Calculated properties

| formula | space group | system | theory | remark | result | lab value |
|---|---|---|---|---|---|---|
| Cd5ZnSSe5 | P3m1 | -2% biaxial strain in the (0001) plane | HSE06 | - | a-axis length 4.173 Å; cell parameter along the c axis 21.34 Å; crystallographic density D_x 5.440 g/cm3; average nearest-neighbor distance ⟨d_NN⟩ 2.576 Å; minimum distance from S to its nearest neighbors 2.491 Å; largest S–ligand distance in the first coordination shell 2.543 Å | - |
| SiGe | P4₃22, no. 95 | - | PBEsol | - | calculated band-gap energy 0.33 eV | Si0.5Ge0.5 (alloy, amorphous): optical gap = 1.43 eV (film, hydrogenated a-Si,Ge:H, about 50 at.% Ge, magnetron sputtered, Tauc plot) |
| Al₅P₂BiSb₂ | R3m, no. 160 | - | PBEsol | doubtful: the gap is so narrow that the bands may be crossed or inverted | calculated lowest direct band-gap energy E_dir 0.056 eV | - |
| hafnium zirconium nitride HfZrN₂ | C2/m, no. 12 | - | LDA | - | volume 11.4 Å3/atom | - |